DFT results

crystal, symmetry, method, remark, magnetic moment [μB/atom]
Ti4VGaTe2, I4/mcm, r2SCAN, -, 0.00
BeAlB2, P6mm, r2SCAN, -, 0.00
Cu2TiSn, Fm-3m, r2SCAN, -, 0.00
lutetium trifluoride, P6_3/m, r²SCAN+rVV10, -, 0.00
Li2MnF4, C2/c, r²SCAN+U+rVV10, the magnetic order is undecided, 0.71
Rb2SeBr2F4, I4/mmm, r²SCAN+rVV10, -, 0.00
Na2SiS3, Cmc2_1, r2SCAN, -, 0.00
CuMn2Ti2O6(OH)4, P21/c, PBE0, -, 0.00
CuAl2NbN4, I-4, r²SCANh, -, 0.00
(NS2F2)(BF4), Imm2, r²SCAN+D4, -, 0.00
HgCoF5, C2/c, r²SCAN+U, -, 0.00
FeZrI, P-3m1, r²SCAN+rVV10, the magnetic order is undecided, 0.34
ZrV2B2, Cmmm, PBE, -, 0.00
Li4VO4F, P2_1, r2SCAN, -, 0.00
N2IO6Br, C2, r²SCAN+D4, -, 0.00
NbSn4, P4/mmm, r2SCAN, -, 0.00